r²SCAN+rVV10 gives amorphous SiTe9 (remark: a learned potential made the glass) a phonon heat capacity C_v(500 K) in the harmonic approximation of 0.209 J/g·K and a phonon heat capacity C_v(600 K) in the harmonic approximation of 0.210 J/g·K. r²SCAN+rVV10 predicts that amorphous Si56H29N15 at 2.368 g/cm³ (remark: a learned potential made the glass) has a high-frequency dielectric constant of 11.7 and a static relative permittivity of 15.9. r²SCAN+rVV10 predicts that amorphous Hf–La–Al–O (21.1 at.% Hf, 8.6 at.% La, 6.1 at.% Al and 64.2 at.% O) (remark: a learned potential made the glass) has a high-frequency dielectric constant of 4.03 and a static relative permittivity of 20.4. r²SCAN+rVV10 predicts that amorphous Nb–Ta–Ti–O (11.9 at.% Nb, 9 at.% Ta, 9 at.% Ti and 70.1 at.% O) (remark: a learned potential made the glass; this method failed its lab check; its conductivities tend to be low) has an Allen-Feldman thermal conductivity at 100 K of 0.408 W/m-K, an Allen-Feldman thermal conductivity at 150 K of 0.563 W/m-K, an Allen-Feldman thermal conductivity at 200 K of 0.673 W/m-K, an Allen-Feldman thermal conductivity at 250 K of 0.753 W/m-K, an Allen-Feldman thermal conductivity at 400 K of 0.887 W/m-K and an Allen-Feldman thermal conductivity at 500 K of 0.931 W/m-K.